Calculated properties

the aqueous cleavage of the Si-Sb bond of Si(OH)3-SbH2 (a cluster model of antimony-doped silicon) by F⁻, 3 further explicit waters, etchant at 1 mol/L, associative path
functional: LC-ωPBE-D3(BJ)/SMD//B3LYP-D4
remark: this method missed its lab check; no saddle was found, so a constrained structure stands in for it
Gibbs free energy change ΔG on going from the separated reactants to the second TS (Si–Sb scission) at 25 °C: 32.6 kJ/mol

reaction in which HF cleaves the Nb–N bond of NbO(OH)2-NHNbO(OH)2, a model fragment of an oxidised niobium nitride surface, in an aqueous medium, 3 further explicit waters, etchant at 1 mol/L, a path on which the metal first binds the new group
functional: LC-ωPBE-D3(BJ)/SMD//B3LYP-D4
remark: this method missed its lab check; in ωB97M-V/SMD it lies below a neighboring minimum, so is no barrier from that side; includes the metal's uptake of water; the metal may hold too few waters; forms with a further bridge, which can be much lower, were left out
ΔG of TS2 vs. separated reactants (H transfer, 25 °C): -67.0 kJ/mol

aqueous cleavage of the Si-P bond of SiH2(OH)-PH2 (a cluster model of phosphorus-doped silicon) by OH⁻ with N(CH3)4⁺, 3 extra explicit H2O, [preassociated etchant] = 1 M, associative mechanism
functional: r²SCAN-D4/SMD//B3LYP-D4
remark: this method missed its lab check; in ωB97M-V/SMD it lies below a neighboring minimum, so is no barrier from that side
Gibbs free energy change ΔG on going from the separated reactants to the second TS (Si–P scission) at 25 °C: 4.6 kJ/mol

aqueous cleavage of the Ge-O bond of Ge(OH)$_3$-OGe(OH)$_3$ (a cluster model of GeO$_2$) by oxalic acid, with 3 extra explicit water molecules and 1 M etchant, via an associative route
functional: PBE0-D3(BJ)/SMD//B3LYP-D4
remark: this method missed its lab check; in ωB97M-V/SMD it lies below a neighboring minimum, so is no barrier from that side
ΔG of TS2 vs. separated reactants (H transfer, 25 °C): 28.7 kJ/mol

Ge–O bond cleavage in Ge(OH)$_3$-OSiH$_3$ (a cluster model of SiGe oxide) by aqueous OH⁻, with 6 extra explicit water molecules and 1 M etchant, via an associative route
functional: r²SCAN-D4/SMD//B3LYP-D4
remark: this method missed its lab check; in ωB97M-V/SMD it lies below a neighboring minimum, so is no barrier from that side
ΔG of TS2 vs. separated reactants (H transfer, 25 °C): -6.1 kJ/mol

aqueous cleavage of the Si-O bond of Si(CH3)2-O in the ring Si(CH3)2O(SiH2O) (a cluster model of a low-k organosilicate) by HF with H3O⁺, 3 extra explicit H2O, [preassociated etchant] = 1 M, associative mechanism
functional: LC-ωPBE-D3(BJ)/SMD//B3LYP-D4
remark: this method missed its lab check; in ωB97M-V/SMD it lies below a neighboring minimum, so is no barrier from that side
ΔG of TS2 vs. separated reactants (H transfer, 25 °C): 35.1 kJ/mol